Calculated properties

## Ba$_{6}$Ge$_{4}$InZn$_{3}$ in C2
SOGGA results
remark: doubtful: it includes the strain energy of another functional's geometry
enthalpy of mixing ΔH$_{mix}$ from the Immm end members Ba$_{3}$Zn$_{2}$Ge$_{2}$ and Ba$_{3}$In$_{2}$Ge$_{2}$: 5.337 meV per atom